When In₄Al₂N₃As₃ [P3m1] is calculated with SevenNet-l3i5 (machine-learned potential), the lowest q = 0 optical phonon frequency ν_opt (minus sign if imaginary) is 28.75 cm^-1.
When BaCd₂P₂ [P-3m1] is calculated with PET-OMAD-S (machine-learned potential), the lowest q = 0 optical phonon frequency ν_opt (minus sign if imaginary) is 67.20 cm^-1.
When AuSn₂ [Fm-3m] is calculated with DFT (LDA), the lowest q = 0 optical phonon frequency ν_opt (minus sign if imaginary) is 108.4 cm^-1.
When rock-salt HfC [Fm-3m] (+1% biaxial strain in the (001) plane) is calculated with DFT (PBEsol), the lowest q = 0 optical phonon frequency ν_opt (minus sign if imaginary) is 420.7 cm^-1.
We ran DFT (r2SCAN) on K₂CdZnSb₂ [P-6m2] and found that its lowest q = 0 optical phonon frequency ν_opt (minus sign if imaginary) is 29.88 cm^-1.
We ran SevenNet-0 (machine-learned potential) on Ga [Cmce] ((001) biaxial strain, ε∥ = -3.6%, ε⊥ = 0) (remark: doubtful: it relaxed to a cell whose proportions differ from the given one's by over 8%) and found that its lowest q = 0 optical phonon frequency ν_opt (minus sign if imaginary) is 61.56 cm^-1.
We ran DFT (PBEsol) on In2O3 [C2/c] and found that its lowest q = 0 optical phonon frequency ν_opt (minus sign if imaginary) is 80.03 cm^-1.
We ran MACE-MPA-0 (machine-learned potential) on WSiC₂ [P-4m2] and found that its lowest q = 0 optical phonon frequency ν_opt (minus sign if imaginary) is 194.8 cm^-1.
We ran DFT (LDA) on ordered In₀.₂₅Ga₀.₇₅Te [P3m1] and found that its lowest q = 0 optical phonon frequency ν_opt (minus sign if imaginary) is 17.12 cm^-1.
In experiments on Ba0.5Sr0.5TiO3 (alloy, Pm-3m), the electronic permittivity is 5.37 (298 K, square of refractive index, film deposited at 0% OMR, refractive index squared) and the refractive index is 2.37 (film, at 600 nm, 298 K). We ran DFT (PBEsol) on BaSrTi₂O₆ [P4/mmm] (biaxially strained by +2.4% in the (100) plane) and found that its lowest q = 0 optical phonon frequency ν_opt (minus sign if imaginary) is -244.8 cm^-1, its mean high-frequency relative permittivity is 6.619 and its n∞ (orientational average) is 2.573.
When TiCo [Pm-3m] (biaxially strained by -3% in the (001) plane) is calculated with MEAM (force field) (remark: not the ground state), the lowest q = 0 optical phonon frequency ν_opt (minus sign if imaginary) is 294.0 cm^-1.
We ran DFT (PBEsol) on L12 PdCu₃ [Pm-3m] ((001) biaxial strain, ε∥ = +2%, ε⊥ = 0) and found that its lowest q = 0 optical phonon frequency ν_opt (minus sign if imaginary) is 139.3 cm^-1.
When hexagonal close-packed Zn (biaxially strained by +0.75% in the (11-20) plane) is calculated with SevenNet-l3i5 (machine-learned potential), the lowest q = 0 optical phonon frequency ν_opt (minus sign if imaginary) is 52.55 cm^-1.
When CSi₉ [Cm] is calculated with PET-OMat-S (machine-learned potential), the lowest q = 0 optical phonon frequency ν_opt (minus sign if imaginary) is 126.9 cm^-1.
We ran PET-OMAD-S (machine-learned potential) on ZnSiN₂ [P3m1] and found that its lowest q = 0 optical phonon frequency ν_opt (minus sign if imaginary) is 174.1 cm^-1.
When Cd4S2SeTe [Pm] is calculated with Stillinger-Weber (force field), the lowest q = 0 optical phonon frequency ν_opt (minus sign if imaginary) is 69.61 cm^-1.
When ordered NaMg₀.₅Cd₀.₅ [P6₃/mmc] is calculated with DFT (LDA), the lowest q = 0 optical phonon frequency ν_opt (minus sign if imaginary) is 41.76 cm^-1.
When spinel MnIn₂O₄ is calculated with DFT (PBE), the lowest q = 0 optical phonon frequency ν_opt (minus sign if imaginary) is 79.41 cm^-1.
When Ni2Pd2GeSi3 [Pm] is calculated with PET-OMat-S (machine-learned potential), the lowest q = 0 optical phonon frequency ν_opt (minus sign if imaginary) is 109.1 cm^-1.
When As₂Se₃ [C2/m] is calculated with PET-MAD-S 1.6+D3(BJ) (machine-learned potential), the lowest q = 0 optical phonon frequency ν_opt (minus sign if imaginary) is 45.18 cm^-1.
When LaAuAl₃ [I4mm] is calculated with DFT (PBEsol), the lowest q = 0 optical phonon frequency ν_opt (minus sign if imaginary) is 82.08 cm^-1.
When Sr₂ZrHfO₆ [I4/m] is calculated with DFT (PBEsol), the lowest q = 0 optical phonon frequency ν_opt (minus sign if imaginary) is -73.96 cm^-1.
We ran DFT (PBE) on CaAl2Si2-type BaMg₂As₂ and found that its lowest q = 0 optical phonon frequency ν_opt (minus sign if imaginary) is 85.89 cm^-1, its mean high-frequency relative permittivity is 9.310 and its n∞ (orientational average) is 3.051.
When Y2MnNiPb2 [P-4m2] is calculated with PET-OMat-S (machine-learned potential), the lowest q = 0 optical phonon frequency ν_opt (minus sign if imaginary) is 33.53 cm^-1.